Calculated properties

formula, space group, theory, result
Ni3Al9Si, P63/mmc, DFT (r2SCAN), mean Bader charge (Ni) -2.56 e; mean Bader charge (Al) 0.94 e; mean Bader charge (Si) -0.81 e
orthorhombic Mg3Ag3Ga8, No. 71, DFT (r2SCAN), mean Bader charge (Mg) 1.58 e; mean Bader charge (Ag) -0.51 e; mean Bader charge (Ga) -0.40 e